DFT results

Task: estimate the r2SCAN+rVV10 result for a wurtzite ZnO(0001) film sandwiched between Ta-terminated TaC(111) electrodes under short-circuit conditions (film: 8 cation layers, single domain, electrodes: rock-salt TaC strained to film) (remark: not checked against measurements; an interface reacted; sensitive to the k-mesh; carriers spilled into the film in r2SCAN+rVV10, so barriers and fields reflect a pinned band edge, not the interface).
Answer: electric displacement field in the film's middle 90.6 μC/cm²

Q: What does r2SCAN+rVV10 give for a shorted capacitor of polar (Pca21) Hf0.5Zr0.5O2 (001) between N-ended HfN(111) electrodes (8 cation planes thick, ordered alloy, rock-salt HfN strained to fit the film, abrupt single-domain model, polarization counted from cubic fluorite) (remark: not checked against measurements; the electrode is strained by up to 5.3%; an electrode reconstructed; sensitive to spin)?
A: The electric displacement field in the film's middle is 46.7 μC/cm².